Electron carriers in Ca<sub>2</sub>TeO<sub>5</sub> (#15) was studied in HSE06 + spin-orbit coupling, where its peak τ-scaled power factor σS²/τ at room temperature equals 3.0 ×10¹⁰ W/(m K² s), its peak τ-scaled power factor σS²/τ at 600 K equals 8.0 ×10¹⁰ W/(m K² s) and its peak τ-scaled power factor σS²/τ at 900 K equals 14 ×10¹⁰ W/(m K² s).